Calculated properties

r²SCAN with spin–orbit coupling run on ordered GeTe0.8Se0.2 (C2/m) (remark: The undoped crystal's own electrons and holes change the coefficient by 10 μV/K or more up to 10¹⁸ per cm³ at 300 K, up to 10¹⁹ at 600 K and up to 10²⁰ at 900 K, and the second set's often at heavier doping and lower temperature too. Those values hang on the gap, and on giving electrons and holes the same relaxation time. r2SCAN usually makes a gap too narrow. HSE06 gives these bands a gap of 0.27 eV) finished: intrinsic carrier conc. (T = 900 K) = 3.1e+19 per cm³
r²SCAN with spin–orbit coupling run on ordered Mg0.2Cd0.8Se (R3m) finished: intrinsic carrier conc. (T = 600 K) = 1.2e+14 per cm³
HSE06 with spin–orbit coupling run on half-Heusler TiRhSb finished: intrinsic carrier conc. (T = 900 K) = 8.3e+16 per cm³
r²SCAN with spin–orbit coupling run on Ge7Si25 (P1) (remark: The undoped crystal's own electrons and holes change the coefficient by 10 μV/K or more up to 10¹⁸ per cm³ at 600 K and up to 10¹⁹ at 900 K, and the second set's often at heavier doping and lower temperature too. Those values hang on the gap, and on giving electrons and holes the same relaxation time. r2SCAN usually makes a gap too narrow. HSE06 gives these bands a gap of 1.03 eV) finished: intrinsic carrier conc. (T = 300 K) = 3.6e+13 per cm³
r²SCAN with spin–orbit coupling run on CuMg14AlO16 (Pmmm) (remark: The undoped crystal's own electrons and holes change the coefficient by 10 μV/K or more up to 10¹⁸ per cm³ at 900 K, and the second set's often at heavier doping and lower temperature too. Those values hang on the gap, and on giving electrons and holes the same relaxation time. r2SCAN usually makes a gap too narrow. HSE06 gives these bands a gap of 2.64 eV) finished: intrinsic carrier conc. (T = 600 K) = 8.6e+14 per cm³
r²SCAN with spin–orbit coupling run on BaLaGaS4 (P21/m) finished: intrinsic carrier conc. (T = 900 K) = 3.1e+14 per cm³
HSE06 with spin–orbit coupling run on MnAlSi (Pnma) finished: intrinsic carrier conc. (T = 900 K) = 3e+15 per cm³
HSE06 with spin–orbit coupling run on YCuSnSe2S (Cmcm) finished: intrinsic carrier conc. (T = 900 K) = 1.2e+15 per cm³
HSE06 with spin–orbit coupling run on Sr2Zn2As3 (C2/m) finished: intrinsic carrier conc. (T = 300 K) = 5.6e+13 per cm³
HSE06 with spin–orbit coupling run on perovskite calcium zirconium sulfide finished: intrinsic carrier conc. (T = 900 K) = 4e+14 per cm³
HSE06 with spin–orbit coupling run on Ni2Sc2O7 (Fd-3m) finished: intrinsic carrier conc. (T = 900 K) = 1.8e+15 per cm³
r²SCAN with spin–orbit coupling run on Pb9TiO11 (P4) finished: intrinsic carrier conc. (T = 900 K) = 1e+15 per cm³
HSE06 with spin–orbit coupling run on Cu2HgGeSe2S2 (Fmm2) finished: intrinsic carrier conc. (T = 600 K) = 7e+15 per cm³
r²SCAN with spin–orbit coupling run on Ca4GeN4 (P21/c) finished: intrinsic carrier conc. (T = 900 K) = 2.2e+15 per cm³
HSE06 hybrid DFT run on SmIr3B2 (P6/mmm) finished: intrinsic carrier conc. (T = 300 K) = 2.1e+21 per cm³, intrinsic carrier conc. (T = 600 K) = 2.1e+21 per cm³, intrinsic carrier conc. (T = 900 K) = 2.3e+21 per cm³
r²SCAN with spin–orbit coupling run on Ga5As3S3 (Pmm2) finished: intrinsic carrier conc. (T = 600 K) = 6.8e+13 per cm³
r²SCAN with spin–orbit coupling run on GeNb2O6 (Cc) finished: intrinsic carrier conc. (T = 900 K) = 2.1e+15 per cm³
r²SCAN with spin–orbit coupling run on Cs3BAs2 (C2/c) finished: intrinsic carrier conc. (T = 900 K) = 2.2e+15 per cm³
r²SCAN with spin–orbit coupling run on LaScS3 (Pnma) finished: intrinsic carrier conc. (T = 900 K) = 4.5e+14 per cm³
r²SCAN with spin–orbit coupling run on orthorhombic antimony sulfide finished: intrinsic carrier conc. (T = 600 K) = 1.4e+14 per cm³
r²SCAN with spin–orbit coupling run on BaMgAsF (P4/nmm) finished: intrinsic carrier conc. (T = 900 K) = 8.8e+14 per cm³
r²SCAN with spin–orbit coupling run on Bi3W2SbO12 (P1) finished: intrinsic carrier conc. (T = 900 K) = 1.3e+15 per cm³
r²SCAN with spin–orbit coupling run on La2Zr2O5Se2 (I4/mmm) finished: intrinsic carrier conc. (T = 900 K) = 2.9e+14 per cm³
HSE06 with spin–orbit coupling run on Cu3AsO4 (I-42m) finished: intrinsic carrier conc. (T = 300 K) = 1.9e+16 per cm³